DFT results

## As1 In1 (F-43m), substitutional Tl on the In sublattice at an anti-phase boundary on (110), after sliding sideways from the ideal structure, charge 0
r²SCAN results
Bader charge of Tl at the site nearest the fault plane: 0.24 e
nearest-neighbour distance of Tl at the site closest to the fault plane: 2.723 angstrom
Q_Bader(Tl), far from the fault: 0.45 e
shortest bond length of Tl in the bulk-like region away from the fault: 2.698 angstrom
V_rel (far from the fault): 3.8 Å3

## SiC (P63mc), Tl on Si's site at the single Shockley stacking fault (3,1) on (0001), 4H polytype, Zhdanov numbers counted towards the Si face, charge -1
r²SCAN (VASP) results
Bader charge of Tl at the site nearest the fault plane: 0.8 e
distance from Tl on the site closest to the fault plane to its nearest C neighbor: 2.160 angstrom
Tl off-site displacement (site nearest the fault plane): 0.01 angstrom
Q_Bader(Tl), far from the fault: 0.8 e
smallest thallium–carbon separation well away from the fault: 2.163 angstrom
off-site shift Δr(Tl) at a site remote from the fault: 0.01 angstrom

## C (Fd-3m), Tl on C's site at the intrinsic stacking fault on (111), charge -1
r²SCAN (VASP) results
Bader charge of Tl at the site nearest the fault plane: 0.9 e
distance from Tl on the site closest to the fault plane to its nearest C neighbor: 1.919 angstrom
Tl off-site displacement (site nearest the fault plane): 0.05 angstrom
Q_Bader(Tl), far from the fault: 0.9 e
smallest thallium–carbon separation well away from the fault: 1.927 angstrom
off-site shift Δr(Tl) at a site remote from the fault: 0.01 angstrom

## substitutional Tl on the Pd site in amorphous Pd78Cu6Si16, mean over sites
r²SCAN results
remark: a learned potential made the glass
Bader charge of Tl: 0.40 e
volume assigned to thallium by Bader partitioning of the charge density: 17.7 Å3
magnetic moment of Tl: 0.0 μB
d_min(Tl–X), X = any neighbouring atom: 2.67 angstrom

## extra Tl atom in OSG (SiCOH) in which one quarter of the bridges are CH2, charge +1, mean over cells
r²SCAN results
remark: the glass is a bond-switching model
Bader net charge qB of Tl at the top of the migration barrier: 0.84 e
net spin moment at the migration saddle point: 0 μB
d_min(Tl–X), X = any atom, migration saddle point: 2.52 angstrom
strain energy of the amorphous host at the migration saddle point: 0.48 eV

## Tl_i in amorphous SiO2, charge 0, mean over cells' lowest sites
r²SCAN results
remark: a learned potential made the glass
Bader charge of Tl: 0.14 e
M_tot: 1 μB

## an extra Tl atom in amorphous Si3N4, charge +1, mean over cells
r²SCAN results
remark: a learned potential made the glass; the guest binds to a flaw of the glass in some cells
Bader atomic charge of Tl at the migration starting point: 0.64 e
M_tot (initial state of migration): 0 μB
distance between Tl and the closest neighboring atom in the initial configuration for migration: 2.50 angstrom
E_strain(IS) of the amorphous host, migration: 0.36 eV